DFT results

| Crystal | Space group | System | Functional | Result |
|---|---|---|---|---|
| AgAuSc2O4 | P-6m2 | N(O) | the study of a defect in DD-RSH-CAM (with r²SCAN's lattice and size correction) | defect's acceptor level by DD-RSH-CAM, above the valence-band top 0.83 eV; defect's deepest level by DD-RSH-CAM, from the nearer band edge 0.83 eV |
| Ag2In2TeS3 | C2 | V(S) | the study of a defect in DD-RSH-CAM (with r²SCAN+rVV10's lattice and size correction) | defect's acceptor level by DD-RSH-CAM, above the valence-band top 1.60 eV; distance of the anion vacancy's deepest level from a band edge, by DD-RSH-CAM 0.40 eV; defect's donor level by DD-RSH-CAM, below the conduction-band bottom 1.37 eV |
| As4S4 | C2/c | interstitial H | the study of a defect in DD-RSH-CAM (with r²SCAN+rVV10's lattice and size correction) | defect's acceptor level by DD-RSH-CAM, above the valence-band top 1.52 eV; defect's deepest level by DD-RSH-CAM, from the nearer band edge 1.45 eV; interstitial hydrogen's donor level below the conduction-band bottom, by DD-RSH-CAM 1.48 eV; formation energy of interstitial H⁺ at the valence-band top, from H2 gas, by DD-RSH-CAM 0.24 eV |
| Bi2In4S9 | P21/m | H(i) | the study of a defect in DD-RSH-CAM (on r²SCAN+rVV10's structures) | defect's acceptor level by DD-RSH-CAM, above the valence-band top 2.23 eV; defect's deepest level by DD-RSH-CAM, from the nearer band edge 0.40 eV; interstitial hydrogen's donor level below the conduction-band bottom, by DD-RSH-CAM 0.40 eV |
| Se4N4 | C2/c | H(i) | the study of a defect in DD-RSH-CAM (with r²SCAN+rVV10's lattice and size correction) | defect's acceptor level by DD-RSH-CAM, above the valence-band top 3.28 eV; defect's deepest level by DD-RSH-CAM, from the nearer band edge 1.56 eV; interstitial hydrogen's donor level below the conduction-band bottom, by DD-RSH-CAM 1.56 eV; formation energy of interstitial H⁺ at the valence-band top, from H2 gas, by DD-RSH-CAM -1.76 eV |
| BiInWO6 | Pca21 | H(i) | the study of a defect in DD-RSH-CAM (with r²SCAN+rVV10's lattice and size correction) | defect's acceptor level by DD-RSH-CAM, above the valence-band top 3.96 eV |
| wurtzstannite Cu2ZnGeS4 | - | P(S) | the study of a defect in DD-RSH-CAM (with r²SCAN's lattice and size correction) | defect's acceptor level by DD-RSH-CAM, above the valence-band top 1.14 eV; defect's deepest level by DD-RSH-CAM, from the nearer band edge 1.14 eV |
| Ag2GeS3 | Cc | V(S) | the study of a defect in DD-RSH-CAM (with r²SCAN+rVV10's lattice and size correction) | defect's acceptor level by DD-RSH-CAM, above the valence-band top 2.41 eV; distance of the anion vacancy's deepest level from a band edge, by DD-RSH-CAM 0.16 eV |
| Ba2RhNbO6 | Fm-3m | K on Ba's site | the study of a defect in DD-RSH-CAM (with r²SCAN's lattice and size correction) | defect's acceptor level by DD-RSH-CAM, above the valence-band top 0.86 eV; defect's deepest level by DD-RSH-CAM, from the nearer band edge 0.86 eV |
| TlIn5GaO9F3 | P1 | V(F) | the study of a defect in DD-RSH-CAM (with r²SCAN+rVV10's lattice and size correction) | defect's acceptor level by DD-RSH-CAM, above the valence-band top 3.65 eV; distance of the F vacancy's deepest level from a band edge, by DD-RSH-CAM 0.16 eV; defect's donor level by DD-RSH-CAM, below the conduction-band bottom 0.16 eV |